Calculated properties

Crystal; Symmetry; Functional; Electronic DOS in a window of about ±0.2 eV centered on the Fermi energy [states/eV per atom]; Spin polarization near the Fermi level [%]; Arithmetic mean of the Voigt and Reuss shear moduli [GPa]; Hill-averaged Young's modulus [GPa]; Maximum local spin moment [Bohr magnetons]; ν (Hill average)
monoclinic Ni5Ge; #12; DFT-PBEsol; 1.298; -22.84; 76.56; 206.1; 0.176; 0.346